Simulation summary

Pb2CdO2Br2 (space group C2/m); r²SCAN+rVV10; vibrational free energy (50 K): 30 meV/atom; vibrational free energy (100 K): 24 meV/atom; vibrational free energy (200 K): -1 meV/atom; vibrational free energy (298 K): -37 meV/atom; vibrational free energy (600 K): -188 meV/atom; vibrational free energy (1000 K): -448 meV/atom
gittinsite (CaZrSi2O7); r²SCAN; largest shear thickness coupling k2: 8.5 %; largest clamped film e31f: 1.16 C/m²; largest harvesting figure: 10.7 GPa
NASICON-type silver titanium phosphate; r²SCAN; hole Frohlich coupling: 5.36; hole polaron binding: 447 meV; mean longitudinal polar phonon: 78 meV
calcium lanthanum ruthenium oxide Ca2LaRuO6 (space group P-1); r²SCAN; rms displacement along one axis at 0 K (Ca): 0.049 Å; rms displacement along one axis at 0 K (La): 0.034 Å; rms displacement along one axis at 0 K (Ru): 0.030 Å; rms displacement along one axis at 0 K (O): 0.059 Å
Cu2TiTe3 (space group C2/m), Cu 2p core level, reference: copper, in space group 225; r²SCAN; binding energy from the Fermi level: 933.10 eV; binding energy shift: 0.40 eV; initial state part of the shift: -0.10 eV; screening part of the shift: 0.50 eV
ytterbium oxysulfide (space group P-3m1); r²SCAN (remark: may be too low, without LO-TO splitting); highest phonon frequency: 517 cm-1
calcium nickel nitride Ca2NiN2 (space group I4/mmm), at 300 kelvin; r²SCAN; median free path (heat carriers): 33 nm; median speed (heat carriers): 3.3 km/s; median lifetime (heat carriers): 9.4 ps
NaGdGeO4 (space group Pnma); r²SCAN (remark: without LO-TO splitting); highest zone-center phonon frequency: 832 cm-1